Calculated properties

## GaAlSb2 (P-4m2), interstitial Cr, an ordered alloy, in the growth that favours it most, with chemical potentials relative to the elements of -0.13 eV for Cr
r2SCAN+rVV10 with HSE06 band edges results
remark: a lower state may be missing; not checked against measurements
formation energy with Fermi level at valence band top (charge +1): 1.09 eV
formation energy with Fermi level in mid gap: 1.64 eV

## m-zirconia, complex formed by substitutional Hf on the Zr site and substitutional Ti on the Zr site, charge -2, spin 1, about C1 symmetry, nucleus: Ti with 7 O at 2.15 to 2.34 Å, part of the defect and with the most spin
r2SCAN on HSE06 geometries results
net spin on the atom (in its Voronoi cell): 1.462 electrons

## tantalum carbide (TaC) (Fm-3m), Sn diffusing by the vacancy mechanism, C-site substitutional–vacancy pair, vacancy also on the C site
PBEsol on r2SCAN geometries results
remark: not checked against measurements
solute-vacancy binding energy (positive if they attract): 0.26 eV

## shorted metal-ferroelectric-metal structure of Pca2_1 ZrO2(001) with Ru(0001) as top and bottom electrodes, 8 cation planes thick, hcp Ru strained to fit the film, abrupt single-domain model, polarization counted from cubic fluorite, polarized from bottom to top, with one O moved from the film's outermost layer into the electrode at the top interface, one per 80 Å², neutral cell
PBEsol on r2SCAN+rVV10 geometries results
remark: the same calculation in r2SCAN+rVV10 missed its lab check; the electrode is strained by up to 5.5%; includes a slide or shear of the stack
energy to move that O into the electrode: 3.99 eV